DFT results

Task: estimate the r²SCAN result for Hf4In3 (P6/mmm).
Answer: formation energy from the elements -0.2 eV/atom

Task: estimate the r2SCAN+rVV10 result for Ba2AlGeP (P21/m).
Answer: V/N 32 Å³ per atom

Q: What does r²SCAN give for Co3InSn5 (P6/mmm)?
A: The μ0M is 0.081 T and the spin polarization of the density of states at the Fermi level is -4 %.

Q: What does r2SCAN+U give for KMn(HSO4)(SO4)·2H2O (P1)?
A: The formation energy from the elements is -1.6 eV/atom.

Q: What does r²SCAN give for Sc6Ge2Te3Se (C2/m)?
A: The stiffness matrix element C44 is 68.2 GPa, the stiffness matrix element C55 is 42.8 GPa, the stiffness matrix element C66 is 39.1 GPa, the stiffness matrix element C15 is 12.3 GPa, the stiffness matrix element C25 is -7.4 GPa and the stiffness matrix element C35 is -5.8 GPa.

Q: What does HSE06 give for F11Li3Ni5O (P1)?
A: The max. abs. magnetic moment per Ni atom (within atomic spheres) is 1.75 μ_B.

Q: What does r2SCAN with spin–orbit coupling give for Sr10Mg5WMo4O30 (P-1)?
A: The valence-band spin splitting is 0.00 meV, the spin-splitting coefficient αVB is 0.00 eV Å, the conduction-band spin splitting is 0.00 meV and the conduction-band spin-splitting coefficient α is 0.00 eV Å.

Q: What does r²SCAN give for Mg8SiSn3 (Pm-3m)?
A: The formation energy from the elements is -0.2 eV/atom.

Task: estimate the r²SCAN result for CoSnY (Pnma).
Answer: electric field gradient Vzz at Sn 4.89 ×10²¹ V/m² and Sn-site field-gradient asymmetry parameter 0.78

Task: estimate the r²SCAN result for NiTe2Zr6 (P-62m).
Answer: interband imaginary permittivity ε″ at 3 eV 16 and interband imaginary permittivity ε″ at 5 eV 9.4

Q: What does r²SCAN give for Ca3Fe3N5 (P-1)?
A: The maximum local spin magnetic moment μ_spin within a sphere is 3.00 μ_B.

Q: What does r2SCAN+U+rVV10 give for MoSeCl3 (C2/c)?
A: The band gap pressure coefficient is 20.4 meV/GPa, the theoretical band gap volume deformation potential is -0.34 eV, the theoretical logarithmic volume derivative of the minimum direct bandgap is -0.46 eV, the relative change in magnetic moment per unit volumetric strain, (dM/M)/(dV/V) is 0.32 and the bulk modulus of elasticity is 16.7 GPa.